We ran r2SCAN+rVV10 with HSE06 band edges on P6/mmm YCu5(10-10) on Pnna BiTaO4(100) (remark: this method failed a lab check: a barrier's change between two metals on one substrate) and found that its n-SBH is 0.30 eV and its p-SBH is 3.84 eV.
We ran r2SCAN+rVV10 with HSE06 band edges on monolayer BiOBr on Pt3Sn(111) (remark: this method failed a lab check: a barrier's change between two contacts, against spectra) and found that its n-SBH is -0.002 eV.
We ran r2SCAN+rVV10 with HSE06 band edges on IrO2(100) on a PoO2(110) substrate (remark: this method failed a lab check: a barrier's change between two metals on one substrate) and found that its n-SBH is 0.02 eV.
We ran r2SCAN+rVV10 with HSE06 band edges on 1L Bi2Te3/Re(0001) (remark: this method failed a lab check: a barrier's change between two contacts, against spectra) and found that its n-SBH is -0.914 eV and its p-SBH is 1.352 eV.
When TiN(100) on a Bi2Se3O10(11-1) substrate is calculated with r2SCAN+rVV10 with HSE06 band edges (remark: this method failed a lab check: a barrier's change between two metals on one substrate), the n-SBH is 0.31 eV.
We ran r2SCAN+rVV10 with HSE06 band edges on I4/mmm TiGa3(112) on Pbcn BiVO4(010) (remark: this method failed a lab check: a barrier's change between two metals on one substrate) and found that its n-SBH is 0.20 eV.
When amorphous Ti0.8B0.2O1.9 on GaN is calculated with r2SCAN with hybrid band edges (remark: a learned potential made the glass; this method failed a lab check: barrier for electrons), the conduction band offset (Ti0.8B0.2O1.9 minus GaN) is 0.942 eV.
When NbP(001) on a FeSe2(010) substrate is calculated with r2SCAN+rVV10 with HSE06 band edges (remark: this method failed a lab check: a barrier's change between two metals on one substrate), the n-SBH is 0.91 eV and the p-SBH is 0.64 eV.
When monolayer α-In2Se3 (tetrahedral In down) on IrTe2 is calculated with r2SCAN+rVV10 with HSE06 band edges (remark: this method failed a lab check: a barrier's change between two contacts, against spectra), the n-SBH is 0.863 eV and the p-SBH is 0.675 eV.
We ran r2SCAN+rVV10 with HSE06 band edges on 1L Bi2Se3/TaS2 (remark: this method failed a lab check: a barrier's change between two contacts, against spectra) and found that its n-SBH is 0.364 eV and its p-SBH is 0.408 eV.
We ran r2SCAN with hybrid band edges on amorphous Nb0.8Ba0.2O2.2 on 1L WS2 (remark: a learned potential made the glass; this method failed its lab check) and found that its conduction band offset (Nb0.8Ba0.2O2.2 minus WS2) is 0.61 eV.
When Sb(0001)/LaInO3(010) is calculated with r2SCAN+rVV10 with HSE06 band edges, the n-SBH is 1.23 eV.